Compound, Functional, Computed minimum vertical band gap [eV], experiment
rutile (titanium dioxide), DFT-LDA, 1.800, smallest direct gap 3.2 eV (rutile)